We ran PET-OMat-S (machine-learned potential) on the (110) surface of zinc-blende cadmium telluride (11.3 Å thick film) and found that its γ_surf is 0.19 J/m^2.